Calculated properties

We ran harmonic transition-state theory on RPBE//rev-vdW-DF2 on the reaction ZrCl4* → ZrCl3* + Cl* on Si-terminated ZrSi2(021) (axes c < a < b) (remark: the barrier may be too low, as DFT didn't follow the whole path) and found that its log10 of the forward rate coefficient in s⁻¹ at 200 °C is 13.0, its log10 of the forward rate coefficient in s⁻¹ at 300 °C is 13.1, its log10 of the forward rate coefficient in s⁻¹ at 400 °C is 13.1, its lg(k_rev/s⁻¹) at 300 °C, site-normalised, unit coverages is 6.1 and its log10 γ at 300 °C, γ = reaction probability per gas-surface collision is -5.3.
We ran GGA-PBEsol on Ca-Hf co-doped wurtzite AlN with 8.33% Ca and 8.33% Hf on the cation sites ((0001)-oriented film at -3% biaxial strain, single Al₄₀Ca₄Hf₄N₄₈ special quasirandom structure) (remark: not checked against measurements) and found that its static k value perpendicular to the c-axis at fixed strain is 9.01 and its static k value along c at fixed strain is 10.98.